DFT results

SCAN gives YCI (C2/m) a DOS near EF (about ±0.4 eV) of 0.246 states/eV per atom.

HSE06@PBE predicts that an ordered Ge0.5Si0.5O2(100) slab (Cmmm) (9.2 Å slab) has a calculated bandgap of 4.23 eV.

PBEsol predicts that a slab cut parallel to the (001) plane of CaMoO4 (roughly 8 Å in thickness, outermost O sites occupied by S) has a valence band maximum below the vacuum level of 6.51 eV.

BLYP predicts that IrO2 (P4_2/mnm) has a DOS near EF (about ±0.4 eV) of 0.472 states/eV per atom.